Calculated properties

Crystal  Case  Functional  Remark  Result
incoming N atom adsorbed on Ru(0001) with 7.9 F per nm² already on the surface  supercell area of 1.02 nm²  RPBE//rev-vdW-DF2  the same calculation in rev-vdW-DF2 missed its lab check on clean surfaces  formation energy relative to NH₃(g) and H₂(g) 0.60 eV; change in E_ads with respect to the pristine surface (positive = less strongly bound) 0.55 eV
Cp adsorbed on Mo(110)  -  optB88-vdW//rev-vdW-DF2  the same calculation in rev-vdW-DF2 missed its lab check  formation energy relative to CH₄(g) and H₂(g) 3.63 eV
F on O's site in amorphous InGaZnO4 of low density (5.24 g/cm³)  at an O site originally bonded to Ga at 1.83 Å, Zn at 1.98 Å, In at 2.05 Å, Fermi level at the conduction band minimum, against ½F2 and ½O2  DD-PBE0  a learned potential made the glass; not checked against measurements; one site in one model  defect formation energy, q = +1 -0.24 eV